DFT results

MgCdBr<sub>4</sub>, atomically thin sheet; PBEsol; a-axis lattice constant: 3.890 Å; lattice parameter b: 6.758 Å; average nearest-neighbour interatomic distance: 2.694 Å; thickness d from the bottommost to the topmost atom: 3.099 Å
TaWC<sub>2</sub> (space group R-3m), -3% (10-10) biaxial strain; PET-MAD-S 1.6 (machine-learned potential); atomic volume: 10.4 Å³ per atom
EuYbMg<sub>4</sub>Bi<sub>4</sub> (space group C2/m); SevenNet-0 (machine-learned potential); lowest optical-branch frequency at the BZ center (negative for an imaginary mode): 23.84 cm⁻¹
Ge<sub>5</sub>Si<sub>9</sub> (space group Imm2), applied [100]–[001] shear of +1.12%; LDA; computed minimum direct band gap: 0.223 eV
Y<sub>2</sub>ScGaAlN<sub>5</sub> (space group Cm), uniaxial strain ε = +0.75% along [100]; LDA; computed minimum direct band gap: 1.332 eV
Si<sub>5</sub>Ge<sub>3</sub> (space group P-43m), -1% (110) biaxial strain; PBEsol; crystal density: 3.607 g cm⁻³; average nearest-neighbour interatomic distance: 2.361 Å; shortest Ge nearest-neighbour distance: 2.378 Å; distance from Ge to its farthest first-shell neighbor: 2.389 Å; out-of-plane strain ε<sub>⊥</sub> for the (110) orientation: 0.523 %
Sb<sub>2</sub>RuAlO<sub>6</sub> (space group C2/m); PBEsol; D(E) averaged from about 0.2 eV below to about 0.2 eV above E<sub>F</sub>: 0.344 states/eV per atom; spin polarisation of the electronic states near the Fermi level: -21.04 %; highest spin magnetic moment among all atomic sites: 0.456 μ_B
rock-salt indium nitride (space group Fm-3m); PBEsol; G<sub>VRH</sub>: 102.4 GPa; E<sub>VRH</sub>: 258.1 GPa; elastic stiffness constant C<sub>11</sub>: 285.2 GPa; elastic stiffness constant C<sub>12</sub>: 126.2 GPa; elastic stiffness constant C<sub>44</sub>: 121.3 GPa; Poisson's ratio (Voigt–Reuss–Hill average): 0.260
Ta<sub>3</sub>V<sub>3</sub>GaGe (space group R3); r2SCAN (remark: doubtful: it includes the strain energy of another functional's geometry); heat of formation: -0.19 eV/atom
bcc iron; PW91; magnetic moment: 2.16 μB per atom [observed: saturation moment per atom = 2.22 μB (from saturation magnetisation)]
lead manganese tungstate (space group R-3m); PBE+U; magnetic moment: 0.00 μB per atom
FeSi-type cobalt monosilicide; PBE; atomic volume: 10.8 Å³ per atom
ZrSSe, atomically thin sheet; optB88-vdW (remark: doubtful); valence band maximum below the vacuum level: 6.06 eV
Ni3Sn3Sb (space group Cm); PET-OMat-S (machine-learned potential); bulk modulus K: 100 GPa
Zn<sub>3</sub>PSb (space group Pmm2); r2SCAN; computed electronic band gap: 0.00 eV
sodium lanthanum titanate (space group P4/mmm); PBE+U; computed minimum direct band gap: 2.519 eV